Simulation summary

| compound | space group | functional | magnetic moment per atom [Bohr magnetons per atom] |
|---|---|---|---|
| Ba₃PdBi | P2₁/m | r²SCAN+rVV10 | 0.00 |
| Ba₂YbTaO₆ | R3̄ | r2SCAN | 0.10 |
| LaCe₃B₂₄ | P4/mmm | r2SCAN | 0.00 |
| PuZr₂F₁₁ | Ibam | r2SCAN | 0.36 |
| Ca₂Al | C2/m | r2SCAN | 0.02 |
| NiPd2Pt9 | P4/mmm | r2SCAN | 0.00 |
| Ba₂CaZn₂ | P4/mbm | r2SCAN | 0.00 |
| Sr₈N₄F₃ | C2/m | r2SCAN | 0.00 |